First-principles data

Within r2SCAN, the V_O^0 defect (site 1 of 3) in GeTi3O8 (No. 12) (48 atoms/cell) is found to have a mean outward shift of the defect site's first shell of neighbours of 0.071 Å and a largest shift of a host atom of 0.311 Å. A (100) slab of rutile IrO2 (t_film = 9.1 Å) was studied in PBEsol (remark: doubtful: it includes the strain energy of another functional's geometry), where its surface energy equals 2.3 J/m².